Simulation summary

Formula, Space group, System, Method, Result
TaS2, -, freestanding sheet, r²SCAN, DOS at E_F 0.531 states/eV per atom
trigonal HfCl3, #162, -, rev-vdW-DF2, DOS at E_F 0.740 states/eV per atom
tetragonal NiSi2, #139, -, r²SCAN, DOS at E_F 0.466 states/eV per atom; Fermi-surface average of v_F 7.153 10⁵ m/s; G_VRH 35.37 GPa; aggregate Young's modulus Y (VRH) 98.17 GPa; energy relative to the fluorite phase 458.0 meV/atom; Poisson's ratio (Voigt–Reuss–Hill average) 0.388
orthorhombic ZrNbCu2, #51, -, GGA-PBE, DOS at E_F 1.176 states/eV per atom